Computed values

[PBEsol] Ge9Si5 in Cm, neutral Ge vacancy (site 1 of 9), 42-atom cell, Si-rich: defect formation enthalpy ΔHf = 2.62 eV
[HSE06] Rh₃PtGa₂ in P2/m, neutral Pt vacancy, 24-atom cell, chemical potentials of the pure elements (remark: doubtful: it includes the strain energy of another functional's geometry): defect formation enthalpy ΔHf = 1.95 eV
[r²SCAN+D3(BJ)-ATM] SrAu₂AgZn₂ in P3̄m1, neutral native Au interstitial, 36-atom cell, chemical potentials of the pure elements (remark: doubtful: it includes the strain energy of another functional's geometry): defect formation enthalpy ΔHf = 0.58 eV
[r²SCAN] CaPdZn₁₁ in P1̄, neutral Zn vacancy (site 4 of 7), 26-atom cell, chemical potentials of the pure elements: defect formation enthalpy ΔHf = 0.79 eV
[r²SCAN] CaFeGaO₄ in Cmcm, neutral O vacancy (4-fold site), 28-atom cell, chemical potentials of the pure elements: defect formation enthalpy ΔHf = 5.00 eV
[LAK] Zr3N2 in R-3c, neutral N vacancy, 30-atom cell, Zr-rich (remark: doubtful: it includes the strain energy of another functional's geometry): defect formation enthalpy ΔHf = -0.03 eV
[r²SCAN] Sc₅SiTe₅ in P1̄, neutral Sc vacancy (site 2 of 3), 33-atom cell, chemical potentials of the pure elements: defect formation enthalpy ΔHf = 3.18 eV
[HSE06] YPt9Ga2 in P4/mmm, neutral Pt vacancy (site 4 of 4), 24-atom cell, from the pure elements (remark: doubtful: it includes the strain energy of another functional's geometry): defect formation enthalpy ΔHf = 1.50 eV